First-principles data

* amorphous InGaZnO4 of low density (4.75 g/cm³), Zn atom (bonded to 4 O; 3.90 Å from the defect) at interstitial H (charge +1; as a hydroxyl; nearest metals In at 2.6 Å, In at 2.7 Å, Zn at 3.0 Å, Zn at 3.6 Å and Zn at 3.8 Å): DFT-r2SCAN (remark: such values missed their lab check; a learned potential made the glass) electric quadrupole interaction constant C_Q(⁶⁷Zn) 23.8 MHz, ηQ 0.81
* β-LiPb: RPBE (remark: not checked against measurements; the phonons aren't converged; the lattice has imaginary phonons at 295 K in one or more functionals) electron-phonon coupling strength λ 0.867, transport e-ph coupling strength λtr 1.03, ω_log 5.63 meV
* first intermediate in the aqueous cleavage of the Si-O bond of Si(OH)2F-OSiH3 (a cluster model of SiO2) by two HF, 3 further explicit waters, etchant at 1 mol/L, its parts already together, associative path; at this point: adduct: B3LYP-D4/C-PCM Si–O(leaving group) distance 1.642 Å
* wurtzite AlN with 25% Be and 25% Sn on the cation sublattice, zero stress, one Al₂₄Be₁₂Sn₁₂N₄₈ special quasirandom structure (SQS), single-domain: r2SCAN+rVV10 (remark: not checked against measurements) C11 324 GPa, C12 113 GPa, C13 105 GPa, C33 320 GPa, C44 98 GPa
* aqueous conversion of [Hf(SO3)(OH)2(H2O)3] (pentagonal bipyramidal, singlet, ligand bound by 2 O) to [Hf(HSO3)(OH)3(H2O)2] (octahedral, singlet, ligand bound by 1 O, protonated at O), balanced by liquid water; ligand, in any protonation state: sulfite: PBE0-D3(BJ)/SMD//B3LYP-D4 with no outer waters (remark: not checked against measurements) standard Gibbs free energy change at 25 °C -8.9 kJ mol⁻¹
* wurtzite Al₀.₈₃Sc₀.₁₇N with 4.17% Gd on the cation sublattice, zero stress, one Al₃₈Sc₈Gd₂N₄₈ special quasirandom structure (SQS), single-domain: DFT-HSE06 (remark: not checked against measurements) piezoelectric coefficient e33 1.93 C/m2, piezoelectric coefficient e31 -0.67 C/m2, piezoelectric coefficient e15 -0.32 C/m2, effective piezoelectric stress coefficient e31,f of a clamped film -1.55 C/m2
* rutile TiO2 with 2 Al for Ti and 1 O vacancy in 8 formula units, lowest arrangement found, (101) film clamped to the lattice of RuO2, space group P1: HSE06 on r2SCAN+rVV10 geometries (remark: not checked against measurements) calculated energy gap 3.8 eV
* single Fe atom on freestanding pristine graphene: rev-vdW-DF2 on r2SCAN+rVV10 geometries (remark: the same calculation in r2SCAN+rVV10 missed its lab check) Eb at the lowest-energy site, relative to the free atom (positive = bound) 0.54 eV, relative energy of the permeation transition state (reference: isolated atom) 5.94 eV
* the gas-phase dissociative electron attachment e⁻ + Si(SiCl3)Cl → Si(SiCl3)⁻ + Cl: ωB97M-V//ωB97X-D3(BJ) (remark: not checked against measurements) thermochemical onset at 0 K 1.93 eV
* wurtzite Zn0.67Mg0.33O with uncompensated vacancies on 6.25% of the O sites, stress-free, one quasi-random Zn32Mg16O45 cell, uniform polarization reversal through the layered hexagonal structure: DFT-r2SCAN (remark: not checked against measurements) activation barrier for ferroelectric switching 70.1 meV per formula unit, E_reversed − E_initial (dopants fixed in place) 0.3 meV per formula unit, spontaneous polarisation along c, taken as half the switched charge 83.5 μC/cm2
* the aqueous cleavage of the Si-N bond of SiH(OH)2-NHSiH3 (a cluster model of silicon nitride) by acid hydrolysis with H3O⁺, 3 further explicit waters, etchant at 1 mol/L, associative path: DLPNO-CCSD(T)/CBS//B3LYP-D4 plus ωB97M-V/SMD solvation (remark: this method missed its lab check) G_rel of the reactant complex (RC) at 25 °C, with the infinitely separated reactants set to zero 29.1 kJ mol⁻¹, Gibbs free energy change for forming the intermediate adduct from the separated reactants at 25 °C 19.0 kJ mol⁻¹, Gibbs free energy ΔG at 25 °C of the second transition state, in which the Si–N bond breaks and H is transferred, referenced to infinitely separated reactants 33.2 kJ mol⁻¹, free energy of the product complex with respect to the isolated reactants at 25 °C -34.2 kJ mol⁻¹
* AlEt3 adsorbed on Ir(111), with a quarter layer of O in fcc hollows (2×2), coverage 0.98 × 10¹⁴ cm⁻², molecular state: vdW-DF2 (remark: at best metastable, as a reacted form is lower in r2SCAN+rVV10) shortest Al-O bond length between adsorbate and surface 1.94 Å
* one Nb atom on substrate-free monolayer 1H-MoS₂ with a Mo-centred vacancy including three of its first-shell S atoms (cut from the top face): r2SCAN+rVV10 (remark: not checked against measurements; leaving the opening costs more) barrier to cross the sheet from its most stable binding site 1.76 eV
* F⁺ fragment ion production via e⁻ + RuF₃Cl → RuF₂Cl + F⁺ + 2e⁻ in the gas phase: B2GP-PLYP-D3(BJ)//ωB97X-D3(BJ) (remark: not checked against measurements; a ground state's spin is unsure) thermochemical onset at 0 K 20.50 eV
* bare Cu(111), C atom (bonded to 2 H, N and C; one of 2 alike) of intact adsorbed ethylenediamine, coverage 1.14 per nm²: r2SCAN+rVV10 bond distance R(C–H) 1.10 Å, bond distance R(C–N) 1.47 Å, internuclear distance of the carbon-carbon bond 1.52 Å, height along the surface normal, measured from the adsorbate-free slab's topmost heavy atom 3.2 Å
* gaseous Ga(tBu)3, name: tris(tert-butyl)gallium: B2GP-PLYP-D3(BJ)//ωB97X-D3(BJ) first vertical ionization energy 7.95 eV
* the gas-phase dissociative ionization e⁻ + GaMe(PH3) → GaMe⁺ + PH3 + 2 e⁻: CCSD(T)//ωB97X-D3(BJ) (remark: not checked against measurements) thermochemical onset at 0 K 7.98 eV
* wurtzite AlN with Ga on 33.3% of the cation sites, stress-free, one quasi-random Al32Ga16N48 cell, single domain: DFT-HSE06 (remark: not checked against measurements) C11 393 GPa, C12 138 GPa, C13 104 GPa, C33 397 GPa, C44 113 GPa
* MoCl on Si/Mo(110) at an Si precoverage of 14.3 atoms/nm², slab area 1.12 × 10⁻¹⁴ cm² per cell: RPBE//rev-vdW-DF2 (remark: the same calculation in rev-vdW-DF2 missed its lab check on clean surfaces; the surface itself rearranges) formation energy relative to Mo(s), HCl(g) and H₂(g) -0.84 eV, change in adsorption energy relative to the clean surface (positive = weaker binding) -0.39 eV
* MnP-type PdSi [Pnma], r2SCAN structure, axes b < a < c: r2SCAN + Boltzmann transport with a constant relaxation time (remark: this method missed its lab check on Hall coefficients for a constant mean free path) ordinary Hall coefficient R0 at 295 K in a weak field parallel to a (negative for electron-like carriers) 0.547 ×10⁻¹⁰ m³/C, ordinary low-field Hall coefficient RH for B ∥ b at 295 K (negative for electrons) -3.00 ×10⁻¹⁰ m³/C, ordinary weak-field Hall coefficient at 295 K with the field along the c axis (negative for electron-like carriers) 0.553 ×10⁻¹⁰ m³/C, direction-averaged initial slope dρ_H/dB of the ordinary Hall resistivity at 295 K (negative if electron-like) -0.632 ×10⁻¹⁰ m³/C
* scandium-doped tetragonal Hf₀.₅Zr₀.₅O₂ (space group P42/nmc) with Sc on 12.5% of its cation sites and compensating vacancies on 3.12% of its O sites, Hf₁₄Zr₁₄Sc₄O₆₂ SQS supercell, one configuration, matched to the polar phase's (111) plane at 0% biaxial strain, own lowest-energy orientation: r2SCAN+rVV10 mean BEC of Sc 3.91 e, mean BEC of Hf 5.26 e, mean BEC of Zr 5.36 e, mean BEC of O -2.65 e
* NiSi₂, open step edge parallel to [112̄] between (111) terraces, fluorite-type, stepped (021) surface, no reconstruction, full Si-Ni-Si terrace termination, terrace width = 3.8 Å, step height = 1 layer, minimum-energy edge (PBEsol, mid-range μ), CN_min = 6 (Si), Si excess = 1 per period vs bulk + terraces, avg. over Si with CN = 6 (r_cut = 2.80 Å): DFT-PBEsol outward relaxation perpendicular to the vicinal surface relative to the bulk-terminated position -0.09 Å, average bond length change relative to bulk -0.8 %
* aqueous conversion of [ZrF3(OH)(H2O)4] (dodecahedral, singlet) to [ZrF3(OH)(H2O)3] (capped octahedral, singlet), atom balance closed with H2O(liq): PBE0-D3(BJ)/SMD//B3LYP-D4 with no outer waters (remark: not checked against measurements) standard Gibbs free energy change at 25 °C -4.8 kJ mol⁻¹
* bare W(110), tricarbonyl(cycloheptatriene)molybdenum adsorbed on a full inhibitor layer of acetic acid (bound by AcOH → C2H3O2* + ½ H2; 7.4 per nm²), 1.48 nm² cell: transition-state theory on rev-vdW-DF2//r2SCAN+rVV10 (remark: not checked against measurements; with estimated vibrations) log10 of the molecular desorption rate constant in s⁻¹ at 150 °C 12.5
* Ti-doped polar orthorhombic ZrO₂ (Pca2₁) with Ti on 6.25% of cation sites, (111) epitaxial film, +2% biaxial strain, alloy modeled by one Zr₃₀Ti₂O₆₄ SQS: DFT-PBEsol (remark: not checked against measurements) average clamped static dielectric constant 31.9, static dielectric constant perpendicular to the film plane at constant strain 30.9, ε∞ (mean) 5.60, low-frequency dielectric constant along [100], the long axis, at constant strain 25.1, ε22(0), electronic plus ionic, at fixed strain 34.7, static dielectric constant parallel to the polarization axis c at constant strain 36.0
* 4H-SiC [P63mc], Mg on Si's site, 4H polytype, charge -1, spin 1/2, on the quasi-cubic site of Si, about Cs symmetry: r2SCAN on HSE06 geometries total net spin on carbon atoms 0.93 electrons, total net spin on magnesium atoms 0.05 electrons, total net spin on silicon atoms 0.02 electrons
* porous organosilicate glass (SiCOH) with two methyl groups to three Si (modelled as Si27C18O45H54), one Kr atom, at one cell's lowest site, centred 3.05 Å from the nearest atom of the undisturbed glass, closest contact Kr to H 3.11 Å: rev-vdW-DF2 on r2SCAN+rVV10 geometries (remark: not checked against measurements; the glass is a bond-switching model) E_sol (vs. free gas, < 0 if bound) -0.22 eV
* amorphous In-Ga-Zn-O (In:Ga:Zn = 5:1:3), In atom (bonded to 5 O; 2.87 Å from the defect) at an O vacancy (charge +2; the missing O was bonded to 3 In and 1 Zn; nearest metals Zn at 2.1 Å, In at 2.5 Å, In at 2.8 Å, In at 2.9 Å and Zn at 3.2 Å): HSE06 on r2SCAN geometries (remark: such values missed their lab check, which had only other elements; a learned potential made the glass; includes a lasting rearrangement of the glass) ¹¹⁵In quadrupole coupling C_Q (eQV_zz/h) -120 MHz
* B₂H₆ on the bare NiAl(110) surface, coverage 1.08 × 10¹⁴ cm⁻², molecular state: RPBE (remark: the same calculation in r2SCAN+rVV10 missed its lab check; partly dissociated, with a bond stretched by over 18%; at best metastable, as a reacted form is lower in r2SCAN+rVV10) ΔE_ads (negative means binding) 0.46 eV
* amorphous Si₂N₂O surface terminated with 1.7 NH₂, 3.4 OH and 3.4 NH groups per nm², reaction O-H* + GeCl4 → O-GeCl3* + HCl, 1.18 nm² of surface per supercell: optB88-vdW//r2SCAN+rVV10 (remark: r2SCAN+rVV10 missed its lab check on barriers; includes a surface proton's move; its edge-sharing tetrahedra may be unusually reactive; one patch of a glass that a learned potential made; the slab has a lower form) reaction barrier from the adsorbed state 0.75 eV
* hexagonal La₂O₃ [P3̄m1, trigonal], Hᵢ-V_{La} pair, most stable geometry for each charge state: DFT-HSE06 (remark: the pair may not be bound; an unsure charge correction; not checked against measurements) pressure derivative of the (-2/-4) level position above the valence-band maximum 38 meV/GPa, pressure derivative of the (-2/-4) level depth below the conduction-band minimum -33 meV/GPa
* Bi_Ga point defect in suspended monolayer GaSe: r2SCAN+rVV10 + spin-orbit coupling (remark: such values missed their lab check) charge-state transition level (0/-) referenced to the VBM 2.09 eV, charge-state transition level (0/-) under the CBM 0.47 eV, position of the 0/-1 defect transition level relative to E_vac -3.96 eV, charge-state transition level (-/2-) referenced to the VBM 2.86 eV, charge-state transition level (-/2-) under the CBM -0.29 eV, position of the -1/-2 defect transition level relative to E_vac -3.20 eV